[r²SCAN] strontium silver zinc germanide (SrAgZnGe₂) (I-4m2): stiffness coefficient c11 = 122 GPa, stiffness coefficient c12 = 31.8 GPa, stiffness coefficient c13 = 41.5 GPa, stiffness coefficient c33 = 122 GPa, stiffness coefficient c44 = 42.0 GPa, stiffness coefficient c66 = 28.1 GPa
[r²SCAN] Rb-Hg compound Rb₂Hg₇ (P-3m1): density of states at the Fermi energy = 0.32 per eV per atom
[r²SCAN] Ba-Mg-Au compound Ba₃Mg₂Au₄ (C2/m): stiffness coefficient c46 = 0.5 GPa
[r²SCAN+U] cesium gallium vanadium fluoride (Cs₂GaVF₆) (R-3m): closest V–F contact distance = 1.96 Å, closest Ga–F contact distance = 2.55 Å, closest Cs–F contact distance = 3.19 Å